ZrWS$_{4}$ (P-6m2, hexagonal) by PBE+D3(BJ) → theoretical density 5.786 g/cm³, mean nearest-neighbour (NN) spacing 2.484 angstrom, lattice constant a 3.329 angstrom, c 12.06 angstrom, mean W-site bond distance (CN = 6) 2.447 angstrom
YGaAl$_{2}$N$_{4}$ (P-42m, tetragonal), +5.4% shear strain between [110] and [001] by GW (G0W0@PBE) → calculated smallest valence-to-conduction band gap at the same k-point 3.525 eV
ZnSiO3 (Cm) by GW (G0W0@PBE) → calculated smallest valence-to-conduction band gap at the same k-point 3.118 eV
CrFeTe2 (P-3m1) by AM05 → density of states within about 0.2 eV of the Fermi energy 0.496 states/eV per atom, ⟨v$_{F}$⟩ 3.685 10⁵ m/s, spin polarisation in the vicinity of the Fermi level 61.44 %, largest local magnetic moment (spin contribution) 2.882 Bohr magnetons
natrophilite (NaMnPO$_{4}$) by r2SCAN meta-GGA → largest local magnetic moment (spin contribution) 4.580 Bohr magnetons
Sn$_{4}$Si$_{4}$C$_{5}$Ge$_{3}$ (Pm, monoclinic), -0.75% biaxial strain in the (100) plane by r2SCAN meta-GGA → longest Si bond length in the first coordination shell 2.033 angstrom, (100) out-of-plane strain 0.465 %
SnSiO$_{4}$ (Pc, monoclinic), +1% uniaxial strain along [010] by DFT (PBEsol) (remark: doubtful) → directional harmonic mean hole mass ⟨1/m$_{h}$*⟩⁻¹ 5.202 mₑ
Nb$_{4}$CN$_{3}$ (C2/m, monoclinic), C2/m order by DFT (PBE) → cell volume per atom 10.8 Å³/atom